Calculated properties

N at the (10-13)[1-210] symmetric tilt grain boundary in hcp Ru, one solute atom per 0.67 nm² / DFT (PBEsol) (remark: only its sign in r2SCAN was checked against measurements) / change in ideal work of separation per segregant atom, Rice-Wang thermodynamic model, segregant at its most favourable site on either fracture surface (negative if embrittling) -1.22 eV
free-standing HfO2 slab (parent phase: monoclinic P21/c, orientation: (001), cation layers: 6), 2 H2O(ads) per side per cell, cell area 26 Å² / r2SCAN+rVV10 (remark: not checked against measurements; sensitive to the arrangement of H; the k-mesh can miss a band edge) / E_vac − E_VBM averaged over both surfaces 6.34 eV / EA (average of both surfaces) 1.69 eV / calculated E_gap (counting any surface states) 4.65 eV
amorphous indium gallium oxide with an atomic In:Ga ratio of 1:1, O atom (bonded to 1 In and 2 Ga; 3.72 Å from the defect) at an O vacancy (charge +2; the missing O was bonded to 2 In and 1 Ga; nearest metals In at 2.1 Å, Ga at 2.5 Å, In at 2.6 Å, In at 3.2 Å and In at 3.3 Å) / HSE06 on r2SCAN geometries (remark: such values missed their lab check; a learned potential made the glass; includes a lasting rearrangement of the glass) / ¹⁷O QCC (C_Q) 5.61 MHz
amorphous indium zinc oxide with an atomic In:Zn ratio of 2:1, In atom (bonded to 5 O; 3.75 Å from the defect) at interstitial H (charge -1; as H on metal; nearest metals Zn at 1.7 Å, In at 1.8 Å, Zn at 3.0 Å, In at 3.2 Å and In at 3.3 Å) / LAK on r2SCAN geometries (remark: such values missed their lab check, which had only other elements; a learned potential made the glass; usually not the lowest form at this charge) / QCC C_Q for In-115 270 MHz